{"compound": "monoclinic ZrO2", "system": "Y_Zr–Si_Zr", "method": "DFT-HSE06", "remark": "the host may rearrange around Si_Zr–Y_Zr(+1)", "net spin moment (charge +1) [μB]": 2}